Simulation summary

formula; symmetry; system; functional; remark; result; experiment
Hf₂N₂S; No. 164; -; DFT-PBEsol; -; Debye temperature derived from elastic moduli 411.3 K; -
GeSiO₄; No. 20; +0.5% isotropic strain within the (010) plane; HSE06+D3(BJ); -; calculated E_g^dir 6.305 eV; -
gallium(III) sulfide (Ga₂S₃); No. 164; -; PBE+D3(BJ); doubtful: the gap is so narrow that the bands may be crossed or inverted; calculated electronic band gap 0.1 eV; Ga2S3 (α): optical gap 3.42 eV (77 K)
W₂S₃Se; No. 8; +1% isotropic strain within the (100) plane; PBE+D3(BJ); -; calculated E_g^dir 1.559 eV; -
W₄Se₇Te; No. 156; -2.4% isotropic strain within the (0001) plane; GFN1-xTB (tight binding); -; calculated E_g^dir 1.199 eV; -
Ge₇S₂Se₅; No. 166; -; MACE-MPA-0 (machine-learned potential); -; "G_H 32.83 GPa; aggregate Young's modulus Y (VRH) 84.08 GPa; elastic tensor component C11 105.7 GPa; elastic tensor component C12 34.52 GPa; elastic tensor component C13 51.49 GPa; elastic tensor component C33 88.14 GPa"; -
HgZn₂Sn; No. 216; -; DFT-PBEsol; doubtful: the k-mesh, or the interpolation on it, may be too coarse; electronic density of states near the Fermi level (within about 0.2 eV) 0.381 states/eV per atom; -
cubic potassium antimonide; No. 225; -; PET-OMAD-S (machine-learned potential); without LO-TO splitting; highest-frequency Γ mode without LO–TO splitting 114 cm-1; -
L12 MnPt₃; No. 221; -; DFT-r2SCAN; -; Debye temperature derived from elastic moduli 315.0 K; -
FeCo9; Amm2; -; PET-OMat-S (machine-learned potential); -; bulk modulus 104 GPa; -
CdCo₃O₄; No. 6; -; DFT-PBEsol; not the ground state; "electronic density of states near the Fermi level (within about 0.2 eV) 0.751 states/eV per atom; spin polarization near the Fermi level -69.29 %; largest local spin magnetic moment μ_spin 2.508 μ_B"; -
CoNiSn₂; No. 58; -; PET-OMat-S (machine-learned potential); -; bulk modulus 112 GPa; -
Bi₅SbSeTe₈; -; 2D sheet, both in-plane lattice constants changed by +1%; DFT-PBEsol; -; "hole eff. mass (directional harmonic avg.) 0.594 m_0; strain energy 1.392 meV/atom; avg. in-plane σ_2D (tension > 0) 0.704 N/m"; -
Ga2PAs; P3m1; +1.6% uniaxial strain along [0001], other dimensions held; DFT-PBEsol; -; calculated E_g^dir 0.727 eV; GaP0.5As0.5 (alloy, F-43m): smallest direct gap 2.04 eV (polycrystal, 1e+17 carriers per cm³, 300 K, electroreflectance)
Li3SI; R3; -; r2SCAN+D4; -; "lowest Γ-point phonon frequency excluding acoustic modes (imaginary reported as negative) 43.76 cm-1; average ε_∞ 3.857; directionally averaged long-wavelength refractive index 1.964; extraordinary minus ordinary refractive index 0.000"; -
AlB₃N₄; No. 44; -; HSE06@PBE; -; calculated electronic band gap 3.9 eV; -